* monoclinic ScCu2GaO4 (scandium copper gallium oxide) in #12: LDA (remark: doubtful: it includes the strain energy of another functional's geometry) formation energy -2.1 eV per atom
* orthorhombic KCoGaF6 (potassium cobalt gallium fluoride) in #74: PBE+U formation energy -2.8 eV per atom
* V6GeSi in Pm-3, +2.4% uniaxial strain along [001]: PBE density of states within about 0.2 eV of the Fermi level 1.366 states/eV per atom, energy relative to the unstrained cell 3.505 meV/atom, uniaxial stress, positive in tension 4.426 GPa
* InGaBAs3 in P3m1: SevenNet-l3i5 (machine-learned potential) bulk modulus 57 GPa